Calculated properties

## clean alpha-Al$_{2}$O$_{3}$ (0001), ordered monolayer of the thiol C6H6S (R-SH → RS* + H*, R = phenyl, H* on a surface anion), 5.11 molecules per nm², 2 per cell
rev-vdW-DF2 results
remark: this kind of calculation missed its lab check; such tilts were far too large
mean tilt of the tails from the surface normal: 21 degrees

## clean gold (111) surface, ordered monolayer of the thiol C12H26S (R-SH → RS* + ½ H2, R = dodecyl), 5.49 molecules per nm², 2 per cell
rev-vdW-DF2 results
remark: this kind of calculation missed its lab check; without the metal adatoms that real thiolates bind; such tilts were far too large; without the herringbone reconstruction
mean tilt of the tails from the surface normal: 25 degrees

## OH-terminated α-quartz SiO$_{2}$(0001) with 9.7 geminal OH groups per nm², ordered monolayer of the aminosilane C16H21NSi (O-H* + R-SiMe2(NMe2) → O-SiMe2R* + HNMe2, R = biphenyl-4-yl), 1.95 molecules per nm², 2 per cell
rev-vdW-DF2 results
remark: this kind of calculation missed its lab check; such tilts were far too large
mean tilt of the tails from the surface normal: 60.5 degrees

## clean copper (111) surface, ordered monolayer of the phosphonic acid C6H7O3P (R-PO(OH)2 → RPO3H* + ½ H2, R = phenyl), 4.55 molecules per nm², 2 per cell
rev-vdW-DF2 results
remark: this kind of calculation missed its lab check; such tilts were far too large
mean tilt of the tails from the surface normal: 29.5 degrees

## bare (100)-oriented TiN surface, ordered monolayer of the thiol C11H24OS (R-SH → RS* + ½ H2, R = 11-hydroxyundecyl), 4.48 molecules per nm², 2 per cell
rev-vdW-DF2 results
remark: this kind of calculation missed its lab check; such tilts were far too large
mean tilt of the tails from the surface normal: 40 degrees